Computed values

| Compound | Symmetry | Case | Method | Remark | Result |
|---|---|---|---|---|---|
| trigonal Al3RhCo2 | P-3m1, no. 164 | - | SevenNet-0 (machine-learned potential) | - | atomic volume 12.4 Å³ per atom |
| monoclinic SnGe3Si2N8 | Pm, no. 6 | neutral missing nitrogen atom (VN) (site 1 of 8), simulation box of 28 atoms | PBE | doubtful | total spin moment per cell 0.255 μB; max. atomic spin moment ms 0.084 μB |
| Sb2AsPO10 | C2 | - | SevenNet-l3i5 (machine-learned potential) | - | aggregate shear-wave velocity VS 3.071 km/s; Debye temperature ΘD from the average sound velocity 428.2 K |
| RuNiAl2 | Fm-3m | Au substituting for Ni, 1 in 8 | PBE | - | electronic density of states near the Fermi level (within about 0.4 eV) 0.412 states/eV per atom |